DFT results

an O vacancy holding one H in amorphous Ga-Zn oxide (Ga:Zn = 5:1) (mean over sites) was studied in HSE06 (relaxed in HSE06) (remark: a learned potential made the glass; not checked against measurements; the RPA puts such levels lower in energy; at some sites another trap is over 1 eV lower), where its (+/−) level's depth below the conduction band minimum equals -0.05 eV and its E_C − ε(+1/-1) after any downhill hop in each charge state equals -0.14 eV.
N on O's site near the interface of SiO2 on Si(001) (0.3 Å into Si from interface 2, 2-fold Si-coordinated site) was studied in HSE06 (remark: one site in one model; shallow levels aren't counted; includes a wider rearrangement of the stack; its depth differs with its charge), where its equilibrium trap charge state with E_F at E_v of Si equals 1 e and its charge state of lowest formation energy at the Si conduction band minimum equals -1 e.
Within r2SCAN on r2SCAN+rVV10 geometries, a Cl atom (bonded to Si of the surface) of reacted HCl (split into Cl (on Si) and H (on N)) on clean β-Si3N4(10-10) slab (adsorption density 0.76 nm⁻²) (remark: other products may be lower) is found to have a ground-state partial charge on Cl from Bader analysis of -0.76 e, a Bader charge on core-ionised Cl, counting the hole's positive charge of 0.03 e and a Bader electrons gained by the adsorbate upon core-hole creation (overestimates the charge transfer) of 0.21.
Within r2SCAN+rVV10 with PBEsol's Born charges and ε∞, a coherent periodic TiO2/SiO2 multilayer in the anatase structure with (001)-oriented layers (2/1 period, free-standing, C2/c, ideal anatase parent axes, a ≤ b, one domain at 0 K, constant strain) (remark: this method missed its lab check) is found to have a lowest principal static dielectric constant of 12.7, an intermediate principal component of the diagonalized static dielectric tensor of 18.9 and a static dielectric constant κ along the highest-permittivity principal axis of 19.3.
Within HISS, a V_O–N pair near the monoclinic HfO2(001)/amorphous SiO2 heterointerface (2.5 Å from interface 1 in m-HfO2) (remark: one site in one model; not checked against measurements) is found to have a passivation reaction energy (negative if exothermic) exchanging atoms with N2 molecules (Fermi level at mid-gap of monoclinic HfO2) of -0.23 eV and a passivation reaction energy (negative if exothermic) from NH3, releasing 3/2 H2 (Fermi level at mid-gap of monoclinic HfO2) of 1.00 eV.
A Hf dopant on an Al site in tetragonal Al3Ru2 [I4/mmm] (lowest-energy inequivalent site, rich limits bounded by the elemental phases or spontaneous vacancy formation, competing compounds not considered) was studied in optB86b-vdW on r2SCAN geometries (remark: not checked against measurements), where its Hf impurity formation energy in the Ru-rich limit, referenced to bulk Hf equals -1.50 eV and its Hf impurity formation energy in the Al-rich limit, referenced to bulk Hf equals -0.38 eV.
the reaction SiH3Cl* → SiH2Cl* + H* on Si-terminated PtSi(011) (axes b < a < c) precovered with 3.8 CH3 per nm² (periodic surface cell of 1.58 square nanometres) was studied in harmonic transition-state theory on rev-vdW-DF2 (remark: this method missed its lab check on clean surfaces' barriers; any barrier to entering the layer is left out), where its log10 of the reactive sticking coefficient at 300 °C, neglecting site blocking by the layer equals -2.1.
Within r2SCAN ΔSCF on r2SCAN+rVV10 geometries, a surface Si atom (bonded to O and 2 C, and to O of the adsorbate; 1.5 Å below the adsorbate-free surface's top heavy atom) beside reacted 2,2,6,6-tetramethyl-3,5-heptanedione (enol) (turned into C12H23O2 (with CH3 from the slab, on Si)) on a-SiO2 capped with 2.1 trimethylsiloxy and 2.1 OH groups per nm² (adsorption density 0.69 nm⁻²) (remark: its lab check passed, but had no case like this; one small patch, and a learned potential made the glass; the surface is metastable, as it has a lower form; other products may be lower) is found to have a binding energy E_b of the silicon 2p3/2 level with respect to the vacuum level of the surface without adsorbates (calibrated to one measured line) of 106.23 eV, a ΔBE(Si 2p3/2) vs. the substrate peak of -2.15 eV, a Si 2p3/2 initial-state shift vs. the substrate line of -1.78 eV and a relaxation contribution to the Si 2p3/2 chemical shift with respect to the substrate peak of -0.37 eV.
A Sc dopant on an Al site next to a vacant Al site in AlN (aluminum nitride) (charge 0, spin 3/2, about Cs symmetry, nucleus: Al with 4 N at 1.87 to 1.89 Å, 1.87 Å from the atom with the most spin, mean of 2 alike, the higher in isotropic coupling's size of 2 such) was studied in HSE06 (remark: the isotropic part lacks core polarization), where its smallest-magnitude principal component of A(²⁷Al) equals -8.37 MHz, its intermediate-magnitude principal value of the ²⁷Al hyperfine tensor equals -9.35 MHz and its ²⁷Al principal hyperfine constant A_ii (largest in magnitude) equals -9.49 MHz.
single S atom on free-standing h-BN (monolayer), four-atom vacancy of one N and its three neighbours, 6 rim atoms → O (as landed) was studied in rev-vdW-DF2 on r2SCAN+rVV10 geometries, where its magnetic moment from the integrated net spin density equals 2 μB.
Within HSE06 on r2SCAN+rVV10 geometries, layered hexagonal (held flat) ZnO with Cd on 8.33% of the cation sites (clamped to the wurtzite phase's (0001) plane at -2% biaxial strain, one quasi-random Zn44Cd4O48 cell) (remark: not checked against measurements) is found to have a total energy difference with respect to the wurtzite-phase film of 357.2 meV per formula unit.
Within r²SCAN, a Ga atom (bonded to 4 O; to 6 O without the defect; 2.55 Å from the defect) at an O vacancy (charge 0; the missing O was bonded to 1 In, 2 Ga and 1 Zn; nearest metals Ga at 1.8 Å, In at 1.8 Å, Zn at 2.5 Å, Ga at 2.5 Å and Ga at 3.5 Å) in amorphous multicomponent oxide with In, Ga and Zn cations in a mole ratio of 3:2:1 (remark: such values missed their lab check; a learned potential made the glass) is found to have a C_Q (e²qQ/h) of ⁷¹Ga of -19.5 MHz and an electric-field-gradient (EFG) asymmetry η of 0.41.
An In atom (bonded to 5 O at 2.06 to 2.14 Å) in amorphous indium zinc oxide with an atomic In:Zn ratio of 2:1 (quenched structure 3, no defects) was studied in r2SCAN with semicore states (remark: such values missed their lab check, which had only other elements; a learned potential made the glass), where its quadrupole coupling constant C_Q of ¹¹⁵In equals 182 MHz.
An O atom (neighbours In at 2.14 Å (which has 5 O), In at 2.15 Å (3 O), Zn at 2.19 Å (5 O), In at 2.34 Å (6 O); 3.02 Å from the defect) at an O vacancy holding one H (charge 0; as H on metal; the missing O was bonded to 4 In; nearest metals In at 1.8 Å, In at 2.4 Å, In at 2.7 Å, In at 2.7 Å and Zn at 3.4 Å) in amorphous indium zinc oxide with an atomic In:Zn ratio of 5:1 was studied in HSE06 on r2SCAN geometries (remark: a learned potential made the glass; it may ionize in a larger cell; this form is never the stable one in HSE06), where its site-projected s spin magnetisation (PAW sphere) equals 0.004 electrons and its p contribution to the atom's net spin in its projector augmented-wave (PAW) sphere equals 0.042 electrons.
Within RPBE, Cl diffusion along the Σ27 (115)[1-10] symmetric tilt grain boundary in fcc Cu (remark: the same calculation in r2SCAN missed its lab check) is found to have an E_m of the substitutional Cl–Cu vacancy pair along [1-10] of 0.66 eV, an E_m of the substitutional Cl–Cu vacancy pair along [55-2] of 0.93 eV, a barrier to chlorine migration by an interstitial or interstitialcy mechanism along [1-10] of 0.38 eV and a barrier to chlorine migration by an interstitial or interstitialcy mechanism along [55-2] of 1.25 eV.
Within ωB97M-V/SMD//B3LYP-D4 with no outer waters, [Ba(C6H5O7)(H2O)5]- (solvent: water) (distorted dodecahedral, singlet, ligand bound by 1 alcohol OH and 2 carboxyl O, protonated at coordinated alcohol O; ligand, in any protonation state: citrate) is found to have a highest occupied molecular orbital (HOMO) energy of -9.386 eV, a lowest virtual orbital energy ε_L (possibly a diffuse state) of 0.347 eV, a ΔG_solv (implicit solvent) of -577.7 kJ mol⁻¹ and a dipole moment relative to the centre of mass of 39.42 D.
the 12-cation-layer unsupported (110) slab of anatase TiO2 (space group I41/amd) (HF uptake: 1 per 25 Å² per face) was studied in LDA on r2SCAN+rVV10 geometries (remark: not checked against measurements; sensitive to the arrangement of H), where its absolute value of the vacuum-level discontinuity across the film equals 0.01 eV.
A surface Ge atom (bonded to H and 2 Ge, and to Zn of the adsorbate; 0.1 Å above the adsorbate-free surface's top heavy atom) beside reacted ZnMe2 (split into CH3Zn (on Ge) and CH3 (on Si)) on Si0.5Ge0.5(100)-(2×1), with one H on each dimer atom (coverage 0.82 per nm²) was studied in r2SCAN ΔSCF on r2SCAN+rVV10 geometries (remark: its lab check passed, but had no case like this; one random arrangement of the alloy; a 3p hole stands in for the 3d one; other products may be lower), where its binding energy E_b of the germanium 3d5/2 level with respect to the vacuum level of the surface without adsorbates (calibrated to one measured line) equals 33.64 eV, its ΔBE(Ge 3d5/2) vs. the substrate peak equals 0.00 eV, its Ge 3d5/2 initial-state shift vs. the substrate line equals -0.19 eV and its relaxation contribution to the Ge 3d5/2 chemical shift with respect to the substrate peak equals 0.19 eV.
the reaction CH3N(C)CH2CH(CH3)O* + O* → CH3N(C)CH2C(CH3)O* + OH* on Ni(111) was studied in RPBE//rev-vdW-DF2 (remark: not checked against measurements), where its Δ_rE for separately adsorbed species equals 0.71 eV.
Within r²SCAN, a Zn atom (bonded to 3 O and 1 H; to 4 O without the defect; 1.84 Å from the defect) at an O vacancy with one H 2.4 Å away (charge -1; as H on metal; the missing O was bonded to 4 Zn; the metals nearest to the vacant site are Zn at 1.6 Å, Zn at 1.6 Å, Zn at 1.8 Å, Zn at 2.3 Å and Zn at 3.2 Å) in amorphous gallium zinc oxide with an atomic Ga:Zn ratio of 1:5 (remark: not checked against measurements; a learned potential made the glass; the structure isn't a minimum in HSE06; it may ionize in a larger cell; metals trap two of the electrons, and in HSE06 such forms are almost never as stable as charge +1; without the cell's charged background, about 0.2 eV higher per unit of positive charge; with the core hole its sign may differ) is found to have a Zn 1s binding energy shift without final-state effects, relative to the Zn average in the defect-free film of 0.39 eV and a defect-induced initial-state shift in the Zn 1s binding energy of the same atom of 0.60 eV.
The band of the bend of OH bonded to two Zn (the lower in wavenumber of 2 such; one mode per cell) at the reacting site before the step O-H* + O-AlCl2* → (O)2AlCl* + HCl (earlier: AlCl3 monomer binds at O-H and loses Cl as HCl) on OH-terminated amorphous InGaZnO4 (6.9 OH nm⁻²) (slab model with a cell area of 1.2 nm²) was studied in r2SCAN+rVV10 (remark: not checked against measurements; one small patch, and a learned potential made the glass; other bonds also changed, which the equation doesn't show), where its infrared intensity I_⊥ (per cell, field perpendicular to the surface plane) equals 1.2 km/mol.
Within r2SCAN ΔSCF on r2SCAN+rVV10 geometries, a Cl atom (bonded to W, and to Ti of the surface; one of 4 alike) of intact adsorbed WCl5 on bare C54-TiSi2(001) (coverage 0.64 per nm²) (remark: not checked against measurements; the thin slab distorts; the surface is metastable, as it has a lower form; at best metastable, as a reacted form is lower) is found to have a Cl 2p3/2 BE shift (after adding the work function of the surface without adsorbates, reference: Cl attached to H in HCl vapor) of -4.97 eV, a Cl 2p3/2 BE shift, initial-state part (adsorbate-free surface WF added, reference: Cl bonded to H in gas-phase HCl) of -0.81 eV and a Cl 2p3/2 BE shift due to final-state effects, referenced to Cl bound to H in HCl vapor (WF of the adsorbate-free surface added to the BE) of -4.16 eV.
V_O near the a-ZrO2/a-SiO2 interface (distance to interface 2 = 4.1 Å, in a-SiO2, Si coordination number 2, E_F − E_VBM(a-ZrO2) = 0, μ from the O2 molecule) was studied in HSE06 (remark: one site in one model; not converged with the cell's size; not checked against measurements), where its formation energy, charge state +2 equals 1.17 eV.
A Ca dopant on a Hf site next to a Nb dopant on a Hf site in monoclinic hafnium oxide (charge -2, spin 1/2, about C1 symmetry, nucleus: Nb with 7 O at 1.95 to 2.27 Å, part of the defect and with the most spin) was studied in DD-PBE0 on HSE06 geometries, where its integrated spin magnetization in the atom's Voronoi volume equals 0.752 electrons.
Within r2SCAN+rVV10, the ligand transfer O* + Hacnac → O-H* + acnac* (acnac = 4-iminopent-2-en-2-olate), which hands acnac to a top Al atom (originally bonded to 3 O) on bare α-Al2O3(0001) (1.37 nm² cell) is found to have a d(O–Al) of the new bond in the product of 1.80 Å and a d(H–O) of the new bond in the product of 0.97 Å.
Within LAK on r2SCAN geometries, an In atom (neighbours O at 2.10, 2.10, 2.13 and 2.17 Å; nearest metal In at 3.25 Å; 2.25 Å from the defect) with the most spin in its sphere at an O vacancy holding one H (charge 0; as H on metal; the missing O was bonded to 2 In and 2 Ga; nearest metals Ga at 2.0 Å, In at 2.1 Å, Ga at 2.2 Å, In at 2.2 Å and Zn at 3.4 Å) in amorphous multicomponent oxide with In, Ga and Zn cations in a mole ratio of 2:3:1 (remark: not checked against measurements; a learned potential made the glass; it may ionize in a larger cell; the isotropic part lacks core polarization; this form is never the stable one in HSE06) is found to have a ¹¹⁵In Fermi contact hyperfine coupling of 4051 MHz, a smallest-magnitude eigenvalue of the In-115 hyperfine matrix of 3967 MHz, a principal hyperfine parameter A_ii of ¹¹⁵In (second largest in magnitude) of 3973 MHz and a ¹¹⁵In A-tensor principal value (largest by absolute value) of 4211 MHz.
the [TiF2(OH)2(H2O)2]/[TiF2(OH)2(H2O)2]⁻ half-cell couple (aq) was studied in ωB97M-V/C-PCM//B3LYP-D4 with no outer waters and a literature proton hydration energy (remark: the same calculation in ωB97M-V/SMD missed its lab check), where its standard electrode potential vs SHE equals -0.88 V.
Vacancy-mediated Ti diffusion in hexagonal ZrB2 (zirconium diboride) [P6/mmm] (Zr-site substitutional–vacancy pair, vacancy also on the Zr site) was studied in PBEsol on r2SCAN geometries (remark: the same calculation in r2SCAN missed its lab check; may not be converged with the cell's size), where its activation energy of diffusion at a fixed vacancy concentration equals 5.92 eV.
Within optB86b-vdW on r2SCAN geometries, diffusion of interstitial Zn in hexagonal V2AlC (vanadium aluminum carbide) [P63/mmc] (remark: not checked against measurements) is found to have an in-plane migration barrier, (001) plane of 0.42 eV, an upper-bound activation energy for migration in three dimensions of 6.80 eV and a transition-state solution energy of Zn, highest saddle, vs. elemental bulk Zn of 3.11 eV.
Within RPBE//r2SCAN+rVV10, the etch step (*Ge)GeH3 + *Ge-H → *Ge + *Ge + GeH4(g) (GeH4 leaving, with a neighbour's H; once the site has reacted with 2 H2) on (2×1) Ge(100) with one hydrogen atom chemisorbed on each atom of the surface dimers (lateral cell size: 1.28 nm²) (remark: not checked against measurements; the atom is taken from another neighbour than the equation's) is found to have a reaction energy (to the separated products, at the best site found) of 0.20 eV.
W on Ga's site with added H near the interface of amorphous Al2O3 on β-Ga2O3(-201) (2.3 Å on the β-Ga2O3 side of interface 1) was studied in HSE06 (remark: one site in one model; the passivant doesn't stay bonded at the defect; its depth differs with its charge; this method missed its lab check), where its Fermi contact coupling of 183W at the atom carrying the most spin, charge state +2 equals -128.4 MHz.
Within DD-r2SCAN, a La dopant on a Ca site next to a Na dopant on a Ca site in fluorite calcium fluoride (minimum-energy configuration at every charge state) (remark: the supercell may bias an open shell's anisotropy; not checked against measurements) is found to have a P_min (q = +1, E_F at VBM), lowest principal value of the elastic dipole tensor P_ij (P > 0 for expansion) of 4.4 eV, a middle principal elastic dipole moment at charge +1, Fermi level at VBM (sign convention: positive expands the crystal) of 8.1 eV and a largest principal elastic dipole component, q = +1, Fermi level referenced to and set at the VBM (positive sign for lattice dilation) of 8.8 eV.